cesium lutetium sulfide (CsLu7S11) [#64] / DFT-PBEsol / calculated smallest direct gap 1.75 eV